{"compound": "unsupported (100) nanosheet comprising 6 cationic layers of orthorhombic Pca21-HfO2", "system": "c as the polar axis, adsorbate-free 1×2 supercell of area 51 Å² containing 2 In_Hf and 1 V_O, dopants in the first cation layer from the surface", "method": "one-shot HSE06 on r²SCAN+rVV10 orbitals and geometries", "remark": "the same calculation in r2SCAN+rVV10 missed its lab check; the doped film is only metastable; the doped film is only metastable with the dopants in the middle; includes a rearrangement of a face with the dopants in the middle", "In segregation energy relative to the film centre, negative when favourable [eV per In]": -0.677}